Compound	Space group	Theory	Remark	Result
MnPt₅Zn₆	Cmmm	r2SCAN	-	maximum sphere-projected spin moment 3.91 Bohr magnetons
CaZn₆Al	P4/mmm	r2SCAN	-	width of the hyperbolic frequency range 0.00 eV; average imaginary part of the interband relative permittivity (800–2500 nm) 43
BaSr₃N₂H₂	Cm	r2SCAN shifted to the HSE06 gap	-	n(0) 2.26; electronic part of the relative permittivity (εel) 5.11; refractive index at a wavelength of 589 nm 2.48; long-wavelength Δn 0.034; optical anisotropy Δn (589 nm) 0.060; photon energy at which the direct absorption coefficient reaches 1 μm⁻¹ 2.59 eV
Cs₂ThBr₆	P3̄m1	r2SCAN	-	r²SCAN energy gap without spin-orbit interaction 4.37 eV
K₂NaMoF₆	Fm3̄m	r2SCAN+U	-	Vzz(K) 0.00 ×10²¹ V/m²; Vzz(Na) 0.00 ×10²¹ V/m²; Vzz(Mo) 0.00 ×10²¹ V/m²; Vzz(F) 6.31 ×10²¹ V/m²; EFG asymmetry (F) 0.00
Li₄CrAsO₆	C2	HSE06	-	maximum absolute local magnetic moment on Cr (atomic-sphere integration) 2.43 Bohr magnetons
CaTiV(PO₄)₃	Cc	r2SCAN+U	-	atomic volume 12.8 Å³ per atom
MgPtBi	F-43m	r2SCAN	-	Pt 5d projected DOS at the Fermi level (states/eV per Pt atom) 0.25; Bi 6s projected DOS at the Fermi level (states/eV per Bi atom) 0.017; Bi 6p projected DOS at the Fermi level (states/eV per Bi atom) 0.63
MgTi₂O₄	P1	r2SCAN+U	-	distance between the nearest titanium and oxygen atoms 1.94 angstrom; distance between the nearest magnesium and oxygen atoms 1.95 angstrom
Au₇ZnIn₂Sb₂	I4/mmm	r2SCAN	-	ε2^inter(3 eV) 7.2; ε2^inter(5 eV) 4.0
YCuTe₂	P4̄2₁m	r2SCAN+rVV10	-	ΔEf -0.97 eV per atom
La₂YCoSn	P4/mmm	r2SCAN	-	occupation n_5d per La atom 2.4; EF-referenced center of mass of the occupied La 5d partial DOS -1.99 eV; occupation n_4f per La atom 0.3; EF-referenced center of mass of the occupied La 4f partial DOS -1.43 eV; occupation n_4d per Y atom 1.8; EF-referenced center of mass of the occupied Y 4d partial DOS -1.74 eV
BaGaBi₂	P4/mmm	r2SCAN+rVV10	-	density of states at the Fermi level with spin-orbit coupling 0.32 per eV per atom
C₄H₁₂BN	P1̄	r2SCAN + spin-orbit coupling	-	SOC-induced valence-band spin splitting 0.00 meV; spin-splitting parameter α of the valence band 0.00 eV Å; magnitude of the conduction-band spin splitting 0.00 meV; spin-splitting parameter α of the conduction band 0.00 eV Å
CaRhSbO₆	P3̄1c	r2SCAN	-	ρλ along the worst axis 380 ×10⁻¹⁶ Ω m²; current spin polarization -100 %
La₂Pt₅Ga₄	Fmmm	r2SCAN	-	real part of the dielectric function at 633 nm -1.3; ε2 at 633 nm 15
AuInSe₂	I4̄2m	HSE06	-	calculated lowest direct bandgap 2.72 eV; calculated fundamental gap including spin–orbit effects 2.22 eV; calculated spin-orbit-corrected direct band-gap energy 2.70 eV
Zr₅Ga₂Al	I4/mcm	r2SCAN	-	ħω_p 2.44 eV; √⟨v_F²⟩ 2.54 ×10⁵ m/s; bulk resistivity × electron mean free path 23.8 ×10⁻¹⁶ Ω m²; lowest Drude plasma frequency 2.40 eV; ħω_p (max) 2.47 eV; resistivity × MFP along the best axis 23.1 ×10⁻¹⁶ Ω m²
MgRuSb	P4/nmm	r2SCAN	metallic, and in good metals electrons carry most of the heat	ratio of bulk modulus to shear modulus 2.24; longitudinal sound velocity 4.70 km/s; shear-wave speed cs 2.49 km/s; mean sound speed 2.78 km/s; θD 307 K; minimum lattice contribution to the thermal conductivity 0.74 W m⁻¹ K⁻¹
Rb₃LaY₂S₆	C2/m	r2SCAN+rVV10	-	occupation n_3p per S atom 4.9; VBM-referenced center of mass of the occupied S 3p partial DOS -1.21 eV
CsAlMo₂O₈	P3̄m1	r2SCAN	-	⟨V_Bader⟩(Cs) 35.1 Å3; ⟨V_Bader⟩(Al) 3.2 Å3; ⟨V_Bader⟩(Mo) 11.5 Å3; ⟨V_Bader⟩(O) 17.6 Å3
CaAgNiF₆	C2/c	r2SCAN+U shifted to the HSE06 gap	-	calculated absorption onset energy minus bandgap 0.11 eV; photon energy at which the direct absorption coefficient reaches 10 μm⁻¹ 2.21 eV; direct absorption coefficient at 589 nm 8.1 per μm; ideal solar cell efficiency for a 0.5 μm thick absorber with direct absorption only 21.7 %
ZrV2Mo	Immm	r2SCAN	-	unscreened Drude plasma energy 4.01 eV; lowest principal unscreened plasma frequency 3.39 eV; lowest plasmon excitation energy 13.96 eV; solar-weighted absorptance of an optically thick sample 39 %; visible light transmission (VLT) through a 10 nm film 18 %; width of the hyperbolic frequency range 0.00 eV
CaLu₂S₄	Pnma	r2SCAN	-	effective mass of holes in the c direction 0.35 m0; a-axis hole mass mh,a 1.4 m0; m*h,b 2.6 m0